{"formula": "BaNiPuO6", "sg": "C2/c", "xc": "r2SCAN+U", "5p-projected electron count per Ba site in the occupied bands": 5.9, "centre of gravity of the occupied Ba 5p states with respect to the top of the valence band [eV]": -10.43, "3d-projected electron count per Ni site in the occupied bands": 8.0, "centre of gravity of the occupied Ni 3d states with respect to the top of the valence band [eV]": -3.36, "6d-projected electron count per Pu site in the occupied bands": 1.6, "centre of gravity of the occupied Pu 6d states with respect to the top of the valence band [eV]": -3.75}